Simulation summary

LiYbPb, thin (11-20)-oriented layer, ≈10 Å thick, Li → Ag substitution at the outermost Li sites / r2SCAN / work function φ: 3.87 eV
Al, (0001) film, about 14 Å thick, with Ti for the outermost Al / rMS-RPBEl (remark: doubtful) / work function φ: 4.29 eV
cubic BaBi3 (311) surface [Pm-3m], 9.1-Å-thick slab / vdW-DF3-opt2 / work function φ: 3.45 eV
orthorhombic GeSiCSn (100) surface [Pmm2], 16.2-Å-thick slab / r2SCAN+SOC (remark: doubtful) / work function φ: 4.82 eV
YRu4Sn6 [I-42m], (001) surface, 4.9 Å film / PBEsol / work function φ: 4.53 eV
HfZr2C3 [P-3m1], (10-10) surface, 11.4 Å film / HSE06 / work function φ: 3.57 eV
PtAg2 [P-3m1], (10-11) surface, 11.4 Å film / PBEsol / work function φ: 4.75 eV
orthorhombic TaNiGe (010) surface [Pnma], 3.7-Å-thick slab / PBEsol / work function φ: 4.58 eV